Simulation summary

Ti-Co-Al compound Ti2Co3Al (P4/mmm), -2.25% equibiaxial strain in (001) by GGA-PBEsol -> unit-cell edge length a 2.840 Å, c 8.976 Å, D_calc 6.868 g/cm^3, avg. NN distance rNN 2.497 Å, minimum first-shell coordination distance d_min of Al 2.490 Å, longest Al–X distance (X = first-shell neighbor) 2.490 Å
ordered PbS0.5Se0.5, 2D slab, -1.6% in-plane biaxial strain by DFT-LDA (remark: doubtful) -> E_vac − E_VBM 4.25 eV
BaCdPCl (R3m) by GGA-PBEsol -> me* 0.18 m_0
Ba2BiNbO6 (C2/m) by SevenNet-0+D3(BJ) (machine-learned potential) -> compression modulus 129 GPa
C17H15NO4 (P1) by HSE06+D3(BJ) -> calculated direct band gap 3.558 eV, mh* (harmonic average over directions) 3.668 m_0
GaAlAs2 (P-4m2), +5.4% shear strain between [100] and [001] by GGA-PBEsol -> avg. NN distance rNN 2.430 Å, minimum first-shell coordination distance d_min of As 2.426 Å, longest As–X distance (X = first-shell neighbor) 2.483 Å
GaSe2 (P1), +1.6% uniaxial strain along [100] by DFT-LDA -> calculated Eg 0.45 eV
Pd3Sn (Fm-3m) by PET-OMat-S (machine-learned potential) -> enthalpy of formation -0.47 eV/atom
Cd2FeHgTe4 (cadmium iron mercury telluride) (Pmm2), uniaxially strained by +2.25% along [010] by HISS -> calculated Eg 1.78 eV
NaZnF3 (R3c) by GGA-PBEsol (remark: without LO-TO splitting) -> ω_max(Γ) 501 1/cm
TaFeN4 (tantalum iron nitride) (P21212), in the unit cell of FeRuN4 by HSE06 hybrid DFT -> calculated Eg 0.00 eV
Co3Pt (P-6m2) by DFT-LDA -> volume 11.5 A^3/atom